Computed values

When Co5Al4Ge (P4/mmm) (-0.5% uniaxial strain along [001]) is calculated with PBEsol, the DOS near EF (about ±0.2 eV) is 0.537 states/eV per atom, the spin polarization P close to the Fermi level is 27.29 %, the largest local magnetic moment (spin contribution) is 0.539 μB, the elastic strain energy is 0.248 meV/atom and the axial stress under uniaxial loading (tensile positive) is -0.826 GPa.